| Crystal | Space group | Case | Method | Result |
|---|---|---|---|---|
| orthorhombic francium silver sulfide FrAgS | Cmcm | - | DFT-r2SCAN | unit-cell edge length a 7.243 Å; lattice constant b 9.024 Å; c 6.528 Å; ρ_calc 5.650 g/cm³; average distance from each atom to its closest neighbor 2.788 Å; average distance from Ag to its 2 nearest neighbors 2.362 Å |
| Nb2AlC MAX phase | P63/mmc | Ru substituting for Al, 1 in 8 | DFT-r2SCAN | near-Fermi-level density of states (DOS, window half-width ≈ 0.4 eV) 0.422 states/eV per atom |